compound; functional; remark; result
BaBiO3 (111) (C2/m)/SrBi2O4 (100) (C2/m); r2SCAN+rVV10 with HSE06 band edges; -; "valence-band edge of BaBiO3 above that of SrBi2O4 0.803 eV; conduction-band edge of BaBiO3 above that of SrBi2O4 -2.14 eV"
MgBe2N2 (10-11) (P-3m1)/CdS (100) (F-43m); r2SCAN+rVV10 with HSE06 band edges; -; "valence-band edge of MgBe2N2 above that of CdS 0.583 eV; conduction-band edge of MgBe2N2 above that of CdS 3.90 eV"
Nb2O5 (111) (C2/c)/SrGeO3 (10-1) (C2/c); r2SCAN+rVV10 with HSE06 band edges; -; "valence-band edge of Nb2O5 above that of SrGeO3 0.555 eV; conduction-band edge of Nb2O5 above that of SrGeO3 -0.607 eV"
Ia-3 Gd2O3(110) on Fm-3m Cs2GeF6(110); r2SCAN+rVV10 with HSE06 band edges; 4f levels left out; "valence-band edge of Gd2O3 above that of Cs2GeF6 4.59 eV; conduction-band edge of Gd2O3 above that of Cs2GeF6 1.19 eV"
ScAl3C3 (0001) (P6_3/mmc)/GaN (0001)A (P6_3mc), fit 2; r2SCAN+rVV10 with HSE06 band edges; -; "valence-band edge of ScAl3C3 above that of GaN 2.77 eV; conduction-band edge of ScAl3C3 above that of GaN 0.296 eV"
SrTiN2 (001) (P4/nmm)/Sr2TiO4 (001) (I4/mmm), fit 2; r2SCAN+rVV10 with HSE06 band edges; -; "valence-band edge of SrTiN2 above that of Sr2TiO4 1.94 eV; conduction-band edge of SrTiN2 above that of Sr2TiO4 0.318 eV"
R-3m RbErO2(0001) on F-43m InP(100), fit 2; r2SCAN+rVV10 with HSE06 band edges; 4f levels left out; "valence-band edge of RbErO2 above that of InP 0.774 eV; conduction-band edge of RbErO2 above that of InP 4.48 eV"
LaSb5O12 (10-14) (R-3m)/Cu2O (110) (Pn-3m); r2SCAN+rVV10 with HSE06 band edges; -; "valence-band edge of LaSb5O12 above that of Cu2O -1.92 eV; conduction-band edge of LaSb5O12 above that of Cu2O 0.834 eV"
Sr2Ta2O7 (010) (Cmcm)/BaTiO3 (100) (P4mm), fit 3; r2SCAN+rVV10 with HSE06 band edges; -; "valence-band edge of Sr2Ta2O7 above that of BaTiO3 -0.823 eV; conduction-band edge of Sr2Ta2O7 above that of BaTiO3 0.249 eV"
Pnma Ca3SiO(100) on F-43m GaAs(110); r2SCAN+rVV10 with HSE06 band edges; -; "valence-band edge of Ca3SiO above that of GaAs 0.206 eV; conduction-band edge of Ca3SiO above that of GaAs -0.546 eV"
InGaN2 (100) (Pmc2_1) [wurtzite (11-20)]/AlGaAs2 (001) (P-4m2) [zincblende (100)]; r2SCAN+rVV10 with HSE06 band edges; -; "valence-band edge of InGaN2 above that of AlGaAs2 -0.557 eV; conduction-band edge of InGaN2 above that of AlGaAs2 -0.713 eV"
RbAu (110) (Pm-3m)/InP (110) (F-43m); r2SCAN+rVV10 with HSE06 band edges; -; "valence-band edge of RbAu above that of InP 0.676 eV; conduction-band edge of RbAu above that of InP -0.526 eV"
Si3Ge (112) (P-4m2) [diamond structure (110)]/YF3 (010) (Pnma); r2SCAN+rVV10 with HSE06 band edges; -; "valence-band edge of Si3Ge above that of YF3 6.41 eV; conduction-band edge of Si3Ge above that of YF3 -3.08 eV"
Pb2ZrTiO6 (100) (I4mm) [perovskite (110)]/NiFe2O4 (100) (Imma) [spinel (110)]; r2SCAN+rVV10 with HSE06 band edges; -; valence-band edge of Pb2ZrTiO6 above that of NiFe2O4 -0.516 eV
Ge (100) (Fd-3m)/PdS (001) (P4_2/m); r2SCAN+rVV10 with HSE06 band edges; -; "valence-band edge of Ge above that of PdS 1.02 eV; conduction-band edge of Ge above that of PdS 0.805 eV"
Mg2Si (111) (Fm-3m)/Ga2AsP (100) (P-4m2) [zincblende (110)]; r2SCAN+rVV10 with HSE06 band edges; -; "valence-band edge of Mg2Si above that of Ga2AsP 0.289 eV; conduction-band edge of Mg2Si above that of Ga2AsP -0.933 eV"